Calculated properties

crystal, space group, method, remark, result
CdGeZn2O4, "P2/m, No. 10", DFT-LDA, -, orientationally averaged effective hole mass (harmonic average) 0.659 m_e
Ru3Co2Al5, "R-3m, No. 166", DFT-LDA, -, density of states within about 0.2 eV of the Fermi energy 0.655 states/eV per atom
C24H12Cl6, "P-1, No. 2", r²SCAN+D3(BJ), doubtful: the cell isn't fully relaxed, mean atomic volume 13 Å^3/atom
NbSi, F-43m, r2SCAN meta-GGA, -, mass density 4.223 g/cm3; average nearest-neighbor distance 2.491 Å; lattice constant a 5.752 Å; shortest interatomic distance involving Nb 2.491 Å